Calculated properties

Within r2SCAN, Sn3InAg4Ca2 (P-4m2) is found to have a shear modulus of 15.1 GPa, a Young's modulus of elasticity of 41.8 GPa, a Poisson's ratio of 0.38, a ρ_calc of 6.77 g cm⁻³, a bulk modulus of elasticity of 55.8 GPa and a universal elastic anisotropy (AU) of 0.84. ZnNiCoY2 (Imm2) was studied in r2SCAN, where its shear modulus equals 34.6 GPa, its Young's modulus of elasticity equals 91.7 GPa, its Poisson's ratio equals 0.33, its ρ_calc equals 6.51 g cm⁻³, its bulk modulus of elasticity equals 87.6 GPa and its universal elastic anisotropy (AU) equals 0.22. VMnRbO4 (P63) was studied in r2SCAN+U, where its shear modulus equals 12.6 GPa, its Young's modulus of elasticity equals 33.6 GPa, its Poisson's ratio equals 0.33, its ρ_calc equals 3.42 g cm⁻³, its bulk modulus of elasticity equals 32.5 GPa and its universal elastic anisotropy (AU) equals 0.08. Co6Al5Ge (Cmmm) was studied in r2SCAN, where its shear modulus equals 122 GPa, its Young's modulus of elasticity equals 300 GPa, its Poisson's ratio equals 0.23, its ρ_calc equals 6.79 g cm⁻³, its bulk modulus of elasticity equals 186 GPa and its universal elastic anisotropy (AU) equals 0.28. AuGeSb (C2) was studied in r2SCAN+rVV10, where its shear modulus equals 31.8 GPa, its Young's modulus of elasticity equals 82.2 GPa, its Poisson's ratio equals 0.29, its ρ_calc equals 8.91 g cm⁻³, its bulk modulus of elasticity equals 50.9 GPa and its universal elastic anisotropy (AU) equals 4.1. Within r2SCAN+rVV10, Zr2Rb3P5S18 (Cc) is found to have a shear modulus of 5.6 GPa, a Young's modulus of elasticity of 15.0 GPa, a Poisson's ratio of 0.34, a ρ_calc of 2.56 g cm⁻³, a bulk modulus of elasticity of 15.0 GPa and a universal elastic anisotropy (AU) of 5.5. Within r2SCAN, CrW3V2 (Cmmm) is found to have a shear modulus of 105 GPa, a Young's modulus of elasticity of 280 GPa, a Poisson's ratio of 0.33, a ρ_calc of 13.8 g cm⁻³, a bulk modulus of elasticity of 274 GPa and a universal elastic anisotropy (AU) of 0.30. InHfCo2 (Fm-3m) was studied in r2SCAN, where its shear modulus equals 92.8 GPa, its Young's modulus of elasticity equals 230 GPa, its Poisson's ratio equals 0.24, its ρ_calc equals 11.2 g cm⁻³, its bulk modulus of elasticity equals 146 GPa and its universal elastic anisotropy (AU) equals 0.17. Within r2SCAN, In3MgSc2 (Cmmm) is found to have a shear modulus of 38.3 GPa, a Young's modulus of elasticity of 96.2 GPa, a Poisson's ratio of 0.26, a ρ_calc of 5.71 g cm⁻³, a bulk modulus of elasticity of 65.5 GPa and a universal elastic anisotropy (AU) of 0.67. Sc2Te2S2O13 (P-1) was studied in r2SCAN, where its shear modulus equals 33.9 GPa, its Young's modulus of elasticity equals 79.7 GPa, its Poisson's ratio equals 0.18, its ρ_calc equals 4.01 g cm⁻³, its bulk modulus of elasticity equals 39.2 GPa and its universal elastic anisotropy (AU) equals 0.98. Ga2InPd2 (P-3m1) was studied in r2SCAN, where its shear modulus equals 34.3 GPa, its Young's modulus of elasticity equals 93.0 GPa, its Poisson's ratio equals 0.36, its ρ_calc equals 8.73 g cm⁻³, its bulk modulus of elasticity equals 104 GPa and its universal elastic anisotropy (AU) equals 0.84. Within r2SCAN, ZrPd5Al (P4/mmm) is found to have a shear modulus of 68.2 GPa, a Young's modulus of elasticity of 180 GPa, a Poisson's ratio of 0.32, a ρ_calc of 9.63 g cm⁻³, a bulk modulus of elasticity of 165 GPa and a universal elastic anisotropy (AU) of 0.25. Within r2SCAN+rVV10, ZrBa2Se4 (I4/mmm) is found to have a shear modulus of 26.0 GPa, a Young's modulus of elasticity of 67.0 GPa, a Poisson's ratio of 0.29, a ρ_calc of 5.18 g cm⁻³, a bulk modulus of elasticity of 53.2 GPa and a universal elastic anisotropy (AU) of 0.74. Zn3Zr2Y (P4/mmm) was studied in r2SCAN, where its shear modulus equals 44.8 GPa, its Young's modulus of elasticity equals 116 GPa, its Poisson's ratio equals 0.30, its ρ_calc equals 6.60 g cm⁻³, its bulk modulus of elasticity equals 94.4 GPa and its universal elastic anisotropy (AU) equals 1.1. Within r2SCAN, SrSi(AsO4)2 (C2/m) is found to have a shear modulus of 58.6 GPa, a Young's modulus of elasticity of 141 GPa, a Poisson's ratio of 0.21, a ρ_calc of 4.34 g cm⁻³, a bulk modulus of elasticity of 70.3 GPa and a universal elastic anisotropy (AU) of 0.87. Within r2SCAN+U, Na2Fe3(PO4)3 (C2/c) is found to have a shear modulus of 40.1 GPa, a Young's modulus of elasticity of 108 GPa, a Poisson's ratio of 0.35, a ρ_calc of 3.77 g cm⁻³, a bulk modulus of elasticity of 116 GPa and a universal elastic anisotropy (AU) of 3.4.